DFT results

Task: estimate the r2SCAN result for ordered Sc₀.₅Al₀.₅N [No. 123] (biaxially strained by -0.8% in the (001) plane).
Answer: calculated energy band gap 1.1 eV

Task: estimate the PBEsol result for Fe₃Nb₂Sn₂ [No. 160] (at the lattice parameters of Nb₂Ru₃Sn₂) (remark: without LO-TO splitting).
Answer: highest Γ-point phonon frequency 241 cm-1

Q: What does PBEsol give for MgPTl [No. 129]?
A: The E_form is -0.3 eV atom⁻¹.

Q: What does rVV10 give for SeSn [No. 42] (under an applied pressure of 4 GPa) (remark: without LO-TO splitting)?
A: The highest Γ-point phonon frequency is 160 cm-1.